Simulation summary

MACE-MPA-0 (machine-learned potential) gives monoclinic Mo2 N4 Nb1 Ti1 (Cm) (pressurized to 3 GPa) a volume per atom of 10.4 Å^3/atom.
rev-vdW-DF2 gives Al2B4N5P (Cm) (+0.8% biaxial strain in the (001) plane) a volume per atom of 11.7 Å^3/atom.